r2SCAN meta-GGA run on BaMgAsF in P4/nmm, hole self-trapping (remark: no self-trapped carrier was found) finished: trapping energy = 0.00 eV
r2SCAN+rVV10 run on La3ZnGaSe7 in P63, hole self-trapping (remark: no self-trapped carrier was found) finished: trapping energy = 0.00 eV